DFT results

SOGGA11 predicts that a neutral Y vacancy (next to 3 Sc and 9 Y) in Y3Sc2 [R-3m] (35-atom cell, Y-rich) (remark: doubtful: it includes the strain energy of another functional's geometry) has a formation energy of 1.13 eV.
DFT (PBEsol) gives GeSi₇C₇Sn [P3m1] a D(E) averaged from about 0.4 eV below to about 0.4 eV above EF of 0.147 states/eV per atom.